Q: What does DFT (r2SCAN) give for Ti4Ta5Nb4 in No. 12?
A: The mean atoms-in-molecules (AIM) basin volume for Ti is 12.9 Å³, the mean atoms-in-molecules (AIM) basin volume for Ta is 20.4 Å³ and the mean atoms-in-molecules (AIM) basin volume for Nb is 19.4 Å³.